Simulation summary

amorphous In-Ga-Zn oxide (In:Ga:Zn = 1:2:1), Zn atom (bonded to 4 O and 1 H; to 4 O without the defect; 2.02 Å from the defect) at an O vacancy holding two H (charge 0; as two H on metals; the missing O was bonded to 1 In, 2 Ga and 1 Zn; nearest metals Zn at 1.9 Å, Ga at 2.0 Å, In at 2.2 Å, Ga at 3.0 Å and Ga at 3.2 Å) by HSE06 on r2SCAN geometries (remark: such values missed their lab check; a learned potential made the glass; includes a lasting rearrangement of the glass; the sign means little, as η is near 1) => nuclear quadrupole coupling constant C_Q of ⁶⁷Zn -23.8 MHz
atomic Cl adsorbed on Si-terminated C49-TiSi2(021) (axes a < c < b) by detailed balance with unit sticking on RPBE//rev-vdW-DF2 (remark: the same calculation in rev-vdW-DF2 missed its lab check on binding energies) => log10 of the desorption rate constant in s⁻¹ at 200 °C -19.5, log10 of the desorption rate constant in s⁻¹ at 300 °C -13.6, log10 of the desorption rate constant in s⁻¹ at 400 °C -9.5
hydrogen-passivated (2×1) reconstruction of the silicon (001) surface, outside the reaction site, reaction BH2* + H* → BH* + H2(g) (elimination from an adsorbed fragment; the group's H leaves with the other site's H) at the two atoms of one dimer (Si-BH2 and Si-H), lateral cell area of 2.36 nm² by HSE06-D3(BJ)//r2SCAN+rVV10 (remark: not checked against measurements) => barrier height 2.77 eV
SiH4(ads) → SiH3(ads) + H(ads) on Rh(111) at a Cl precoverage of 4.0 nm⁻², lateral cell area: 1.01 nm² by optB88-vdW//rev-vdW-DF2 (remark: the same calculation in rev-vdW-DF2 missed its lab check on clean surfaces' barriers; an adsorbed state may be short-lived; no saddle was found on the path; further bonds break past the saddle) => peak energy of the proposed pathway relative to the adsorbed products at infinite separation 1.53 eV
gas-phase dissociative ionization e⁻ + Ta(iPr)Cl4 → Ta(iPr)Cl3 + Cl⁺ + 2 e⁻ by PBE0-D3(BJ)//ωB97X-D3(BJ) (remark: not checked against measurements) => thermodynamic threshold (T = 0 K) 16.81 eV
N on C's site with added H near the interface of SiO2 on 4H-SiC(11-20), 2.4 Å into the 4H-SiC from interface 1 by r2SCAN (remark: one site in one model; one charge is only metastable; the passivant doesn't stay bonded at the defect; its depth differs with its charge; the same calculation in HSE06 missed its lab check) => trap energy ET − EV for the +2/0 transition, with EV of 4H-SiC -0.07 eV
zinc-blende SiGe [F-43m], Rh on Si's site, an ordered alloy, in its lowest form at each charge by r2SCAN (remark: the same atoms are lower as another defect; the spin is unsure; not checked against measurements) => trap level Et − Ev (-/0) 0.68 eV, pressure coefficient of ε(0/-1) − EV -6 meV/GPa, ∂(E_CBM − ε(0/-1))/∂P -12 meV/GPa
hydroxylated monoclinic HfO2(-111), with 2.3 terminal OH and 2.3 bridging OH per nm², Cl atom (in Cl4Ta; bonded to Ta; one of 2 alike) of the adsorbed product of the step O-H* + TaCl5 → O-TaCl4* + HCl, coverage 0.76 per nm² by PBEsol ΔSCF on r2SCAN+rVV10 geometries (remark: not checked against measurements; the product may have lower forms) => Cl 2p3/2 XPS chemical shift from gas-phase TaCl5 (reference averaged over its chemically distinct Cl atoms bonded to Ta) -2.31 eV
the gas-phase reaction Hf(NMe2)3(NC4H8) → Hf(NMe2)3 + NC4H8, NC4H8: pyrrolidino by a collision-limit estimate on r2SCAN-D4//PBE0-D3(BJ) (remark: not checked against measurements) => log10(k∞,max/s⁻¹) at 200 °C -20.1, log10(k∞,max/s⁻¹) at 300 °C -13.1, log10(k∞,max/s⁻¹) at 400 °C -8.2
adsorbed layer of CH3 on Si-terminated CoSi2(111), lateral cell area: 1.12 nm² by rev-vdW-DF2 (remark: the surface itself rearranges; at best metastable in rev-vdW-DF2; a forced packing, past saturation; the thin slab's top layer has slid) => surface work function at 11.7 adsorbates/nm² 4.03 eV, average net Bader charge on each adsorbate at 11.7 nm^-2 -0.55 e
glassy Ga2O3, O atom (bonded to 3 Ga; 2.92 Å from the defect) at an O vacancy holding one H (charge +1; as H on metal; the missing O was bonded to 3 Ga; nearest metals Ga at 1.8 Å, Ga at 2.0 Å, Ga at 2.3 Å, Ga at 3.1 Å and Ga at 3.2 Å) by r2SCAN (remark: not checked against measurements; a learned potential made the glass; without the cell's charged background, about 0.2 eV higher per unit of positive charge; with the core hole its sign may differ) => initial-state O 1s core-level shift (CLS) from the mean O binding energy in the defect-free film -0.43 eV, initial-state O 1s core-level binding energy shift relative to the same atom in the defect-free structure -0.48 eV
polar o-phase (Pca21) ZrO2 (111) film with 2 layers of metal ions and vacuum on both sides, polar axis [001], adsorbed species: OH⁻ (positive face) and H⁺ (negative face), 1 each per 46 Å² by r2SCAN+rVV10 (remark: not checked against measurements; sensitive to the arrangement of H) => vacuum level (VL) offset of the +P face with respect to the −P face 0.32 eV, ionisation energy change ΔIE from the bare film (bulk band-edge reference, two-face average) -0.53 eV
amorphous InGaZnO4 with a low mass density of 4.75 g cm⁻³, O atom (bonded to 2 In and 1 Ga at 1.90 to 2.14 Å), defect-free quenched configuration #5 by HSE06 on r2SCAN geometries (remark: such values missed their lab check; a learned potential made the glass) => ¹⁷O C_Q 3.34 MHz
α-quartz SiO2(0001) surface with 9.7 geminal OH groups per nm², etch step (*O)SiF3 + MeOH(g) → *OH + SiF3(OCH3)(g) (MeOH breaking the last Si-O back bond; once the site has reacted with 1 HF), 1.44 nm² slab model by transition-state theory on HSE06-D3(BJ)//r2SCAN+rVV10 (remark: r2SCAN+rVV10 missed its lab check on barriers) => log10 of the rate of passage through the TS in s⁻¹ per free site from the gas-phase reactant at 1 Torr and 25 °C -10.3, log10 of the rate of passage through the TS in s⁻¹ per free site from the gas-phase reactant at 1 Torr and 250 °C -5.7, log10 of the rate of passage through the TS in s⁻¹ per free site from the gas-phase reactant at 1 Torr and 600 °C -3.0, log10 of the rate constant in s⁻¹ for reaction from the adsorbed state at 25 °C -5.5, log10 of the rate constant in s⁻¹ for reaction from the adsorbed state at 250 °C 2.7, log10 of the rate constant in s⁻¹ for reaction from the adsorbed state at 600 °C 7.2
CO2 on C-precovered Mo(110) (5.3 C/nm²), lateral cell area: 1.12 nm² by rev-vdW-DF2 (remark: this method missed its lab check on clean surfaces; the surface itself rearranges; the layer has a lower arrangement that the search missed) => ΔE_ads (negative for stable adsorption) -2.18 eV, ΔE_ads relative to the clean surface (positive = weaker adsorption) -0.62 eV
thermal ALD of NiSi2 on Si-terminated NiSi2(111) from NiCp(NO), then Si2Cl6, then H2, doses: 10 Pa for 2 s then 100 Pa for 10 s then 100 Pa for 10 s, with 5 s purges by a mean-field microkinetic model on optB88-vdW//rev-vdW-DF2 (worse than guessing on published processes) (remark: this model missed its lab check; growth from the precursor alone may be false; the model has no sink for the precursor's carbon, so any that stays limits growth; some by-products' volatility is assumed; saturation is unsure, as dense layers rebuild the surface; no growth of NiSi2, with solid Si3N4 favoured; that may be false, as this functional puts deposition too far uphill; not yet steady) => net growth per cycle (GPC) of Ni at 200 °C 0.0077 atoms/nm², net growth per cycle (GPC) of Si at 200 °C 0.012 atoms/nm²
first transition state in the aqueous cleavage of the Si-O bond of Si(CH3)-O at a corner of the cage Si4O6, whose other corners bear H (a cluster model of a low-k organosilicate) by F⁻, 3 further explicit waters, etchant at 1 mol/L, associative path; at this point: Si-F forms by ωB97M-V/SMD//B3LYP-D4 => Si-O Wiberg bond order (bond to the leaving group) 0.63, IAO atomic charge at the Si centre 1.77 e, IAO atomic charge on the departing O atom -1.02 e, Wiberg bond index of the forming Si–F bond 0.14
the gas-phase dissociative ionization e⁻ + SeOF3 → SeOF2 + F⁺ + 2 e⁻ by ωB97M-V//ωB97X-D3(BJ) (remark: not checked against measurements) => thermodynamic threshold (T = 0 K) 18.27 eV
Ti2N [P4_2/mnm, No. 136], vacancy-mediated migration of silver, Ti-site species + V_Ti pair, chemical-potential range cut off by elemental precipitation or spontaneous vacancies, stability against other compounds not imposed by r2SCAN (remark: this method missed its lab check; diffusion in real samples may be far faster) => Ti-rich activation energy for diffusion via equilibrium vacancies 5.56 eV, N-rich activation energy for diffusion via equilibrium vacancies 3.36 eV
two-atom system of uncharged Fe and Sr in free space, lowest-lying state found, central collision (b = 0), energy in the centre-of-mass frame by scalar-relativistic MP2 (remark: not checked against measurements; less sure, as one determinant describes the pair poorly) => classical turning point at 300 eV 0.799 angstrom, classical turning point at 1000 eV 0.582 angstrom
Os [P6_3/mmc, No. 194], (0001) intrinsic stacking fault with ...ABABCBCB... stacking, biaxially stretched by 2% in the plane by PBEsol on r2SCAN geometries (remark: not checked against measurements) => planar fault energy 458 mJ/m²
CrB-type HfNi, DFT-r2SCAN optimised structure, a0 < c0 < b0 by r2SCAN + SOC => Sharvin conductance per unit area through the (001) plane 0.428 ×10¹⁵ S/m², Sharvin conductance per unit area through the (100) plane 0.581 ×10¹⁵ S/m², Sharvin conductance per unit area through the (010) plane 0.497 ×10¹⁵ S/m², Sharvin conductance per unit area through the (110) plane 0.576 ×10¹⁵ S/m², Sharvin conductance per unit area through the (101) plane 0.567 ×10¹⁵ S/m², Sharvin conductance per unit area through the (011) plane 0.446 ×10¹⁵ S/m²
hydrogenated a-SiC containing 42 atom % H (Si40C44H60 supercell), reaction Si-C + H2 → Si-H + H-C of one molecule with one Si-C bond, at one 1.94 Å bond picked for a low transition state, with the attacked Si bonded to 3 C and 1 Si, and the leaving C to 1 H and 3 Si at angles of 105°, 111° and 112° to the bond, before the molecule comes by r2SCAN+rVV10 (remark: the glass is a bond-switching model) => attacked-Si Bader charge 2.20 e, leaving C Bader charge -1.99 e
diamond-cubic Ge [Fd-3m], interstitial P by r2SCAN with HSE06 band edges (remark: an unsure finite-size correction; a lower state may be missing; spin-orbit coupling matters here, and is left out; a charge may not be stable; this method missed its lab check) => trap level Et − Ev (0/+) 0.37 eV, trap depth Ec − Et (0/+) 0.39 eV, trap level Et − Ev (-/0) 0.56 eV, trap depth Ec − Et (-/0) 0.19 eV
thermal ALD of ruthenium on Ru(0001) with RuH2(PF3)4 as the precursor, followed by O2 and then CH3OH, doses: 10 Pa for 2 s then 100 Pa for 10 s then 100 Pa for 10 s, with 5 s purges by a mean-field microkinetic model on optB88-vdW//rev-vdW-DF2 (worse than guessing on published processes) (remark: this model missed its lab check; no growth of Ru, with solid RuO2 favoured; that may be false, as this functional puts deposition too far uphill; a gap in growth may be false, as a full layer can jam in the model) => net growth per cycle (GPC) of Ru at 300 °C 0.018 atoms/nm²
gas-phase dissociative electron attachment e⁻ + HfCl3(dmp) → HfCl2(dmp)⁻ + Cl, dmp: 3-dimethylaminopropyl by ωB97M-V//ωB97X-D3(BJ) (remark: not checked against measurements) => thermodynamic threshold (T = 0 K) 4.85 eV
bare a-Al2O3, surface Al atom (bonded to 3 O, and to S of the adsorbate; level with the adsorbate-free surface's top heavy atom) beside reacted H2S (split into SH (on Al) and H (on O)), areal coverage of 0.90 per square nanometer by PBEsol ΔSCF on r2SCAN+rVV10 geometries (remark: its lab check passed, but had no case like this; one small patch, and a learned potential made the glass; other products may be lower) => Al 2p3/2 core-level shift with respect to the substrate line -0.36 eV
Cl_O in amorphous In-Zn oxide (In:Zn = 1:1), charge +1, as a chloride ion, with Cl bonded to In at 2.52 Å, In at 2.55 Å, In at 2.62 Å, In at 2.96 Å by r2SCAN (remark: a learned potential made the glass) => harmonic frequency of the defect's highest localized mode with the host clamped 317 cm^-1, atoms-in-molecules (AIM) charge on that chlorine atom -0.66 e
gaseous PtMe2⁺, doublet, cation of: dimethylplatinum by ωB97X-D3(BJ) => centre-to-ligand Pt–C distance 1.997 angstrom, bond angle ∠(C–Pt–C) 102 °
oxygen-deficient Ga-doped rutile TiO2 (2 Ti-site Ga and 1 O vacancy in 12 f.u.), lowest arrangement found, stress-free, space group Pmm2, the ideal rutile cell's axes a ≤ b by PBEsol on r2SCAN+rVV10 geometries (remark: not checked against measurements) => average titanium Born charge along a 5.68 e, average Born effective charge of Ti along the b axis 5.68 e, mean cc component of the Born effective charge tensor of Ti 7.20 e, average gallium Born charge along a 3.74 e, average Born effective charge of Ga along the b axis 3.74 e, mean cc component of the Born effective charge tensor of Ga 3.38 e
two-atom system of uncharged Li and Be in free space, lowest-energy state found, with respect to the isolated atoms by scalar-relativistic MP2 (remark: not checked against measurements) => two-body interaction energy at 0.25 Å separation 262.5 eV, two-body interaction energy at 0.3 Å separation 186.4 eV, two-body interaction energy at 0.35 Å separation 134.9 eV, two-body interaction energy at 0.4 Å separation 99.15 eV, two-body interaction energy at 0.45 Å separation 73.97 eV, two-body interaction energy at 0.5 Å separation 56.03 eV
θ-CuAl2, Pt_Al by r2SCAN (remark: not checked against measurements) => defect relaxation volume -2.9 Å3, biaxial strain coefficient of the formation energy, (001) plane, tensile strain positive -47 meV/%, strain derivative of the defect formation energy under uniaxial tension along [100] -15 meV/%